Computed values

We ran rev-vdW-DF2 on SnMgO2 (P4/nmm) and found that its D_calc is 4.173 g/cm3, its average nearest-neighbor distance is 2.125 Å, its unit-cell parameter a is 3.941 Å, its cell length c is 8.968 Å and its mean Mg-site bond distance (CN = 4) is 1.976 Å. When ordered Sn0.5Si0.5O2 (C2, monoclinic) is calculated with PBEsol (remark: doubtful), the D_calc is 3.219 g/cm3 and the mean Sn-site bond distance (CN = 4) is 1.936 Å.